rev-vdW-DF2 predicts that Ru substituting for one Cu atom at a depth of 4.1 Å in Cu(111) has a signed vertical distance of Ru above the clean slab's top atoms of -4.11 angstrom, an off-site displacement of Ru of 0.04 angstrom, a nearest-neighbor Ru–Cu distance of 2.57 angstrom, an atoms-in-molecules (AIM) charge of ruthenium of -0.22 e and a maximum atomic displacement d_max in the host of 0.05 angstrom.
rev-vdW-DF2 predicts that Ru in place of one Nb atom 0.7 Å below the Si-terminated NbSi2(10-12) surface has a signed vertical distance of Ru above the clean slab's top atoms of -1.00 angstrom, an off-site displacement of Ru of 0.26 angstrom, a nearest-neighbor Ru–Si distance of 2.42 angstrom, an atoms-in-molecules (AIM) charge of ruthenium of -0.74 e and a maximum atomic displacement d_max in the host of 0.26 angstrom.
rev-vdW-DF2 gives ruthenium incorporated at one Si lattice site 5.1 Å beneath the PtSi(011) surface (Si-terminated) (lattice constants ordered b < a < c, ruthenium displaced from the site upon relaxation) a signed vertical distance of Ru above the clean slab's top atoms of -3.12 angstrom, an off-site displacement of Ru of 1.94 angstrom, a nearest-neighbor Ru–Si distance of 2.30 angstrom, a nearest-neighbor Ru–Pt distance of 2.54 angstrom, an atoms-in-molecules (AIM) charge of ruthenium of -0.57 e and a maximum atomic displacement d_max in the host of 0.38 angstrom.
rev-vdW-DF2 gives substitutional Ru at the Al site 4.2 Å below the Al/Ni-terminated NiAl(110) surface a signed vertical distance of Ru above the clean slab's top atoms of -4.16 angstrom, an off-site displacement of Ru of 0.01 angstrom, a nearest-neighbor Ru–Ni distance of 2.57 angstrom, a nearest-neighbor Ru–Al distance of 2.78 angstrom, an atoms-in-molecules (AIM) charge of ruthenium of -0.77 e and a maximum atomic displacement d_max in the host of 0.10 angstrom.
rev-vdW-DF2 gives Ru in place of one Si atom 4.4 Å below the Si-terminated C54-TiSi2(111) surface (axes a < b < c) (remark: the clean surface is partly reconstructed) a signed vertical distance of Ru above the clean slab's top atoms of -3.99 angstrom, an off-site displacement of Ru of 0.51 angstrom, a nearest-neighbor Ru–Si distance of 2.42 angstrom, a nearest-neighbor Ru–Ti distance of 2.55 angstrom, an atoms-in-molecules (AIM) charge of ruthenium of -0.98 e and a maximum atomic displacement d_max in the host of 0.24 angstrom.
rev-vdW-DF2 gives the Si-terminated tetragonal MoSi₂(112) surface with one Si atom at 2.5 Å depth replaced by Ru a signed vertical distance of Ru above the clean slab's top atoms of -2.19 angstrom, an off-site displacement of Ru of 0.31 angstrom, a nearest-neighbor Ru–Si distance of 2.48 angstrom, a nearest-neighbor Ru–Mo distance of 2.49 angstrom, an atoms-in-molecules (AIM) charge of ruthenium of -0.53 e and a maximum atomic displacement d_max in the host of 0.36 angstrom.
rev-vdW-DF2 predicts that Ru in place of one Mo atom 0.7 Å below the Mo(111) surface has a signed vertical distance of Ru above the clean slab's top atoms of -0.85 angstrom, an off-site displacement of Ru of 0.12 angstrom, a nearest-neighbor Ru–Mo distance of 2.56 angstrom, an atoms-in-molecules (AIM) charge of ruthenium of -0.82 e and a maximum atomic displacement d_max in the host of 0.06 angstrom.
rev-vdW-DF2 predicts that substitutional Ru at the Co site 1.9 Å below the Co/Si-terminated CoSi₂(110) surface (remark: metastable, as the impurity lies lower away from the site) has a signed vertical distance of Ru above the clean slab's top atoms of -1.81 angstrom, an off-site displacement of Ru of 0.12 angstrom, a nearest-neighbor Ru–Si distance of 2.38 angstrom, an atoms-in-molecules (AIM) charge of ruthenium of -1.53 e and a maximum atomic displacement d_max in the host of 0.23 angstrom.